[WC] Cd3SbBr3 (Pm-3m), -3.6% biaxial strain in the (111) plane: cell volume per atom = 26.6 Å^3/atom
[PET-OMat-S (machine-learned potential)] Pt8Sn (I4/mmm), +1.6% biaxial strain in the (110) plane: cell volume per atom = 16.1 Å^3/atom
[MACE-MPA-0 (machine-learned potential)] BaLiBi (P6_3/mmc): cell volume per atom = 33.4 Å^3/atom
[r2SCAN+rVV10] BaZn2 (Imma): cell volume per atom = 25.0 Å^3/atom
[r²SCAN] BaAuGe3 (I4mm): cell volume per atom = 22.7 Å^3/atom
[PET-MAD-S 1.6 (machine-learned potential)] Ti3Ta2NbGe4 (Amm2): cell volume per atom = 16.1 Å^3/atom
[r²SCAN] V2MoGe2 (P4/mbm), -1% biaxial strain in the (110) plane: cell volume per atom = 14.2 Å^3/atom
[SevenNet-l3i5 (machine-learned potential)] FeNi2Ga (P4/mmm): cell volume per atom = 11.9 Å^3/atom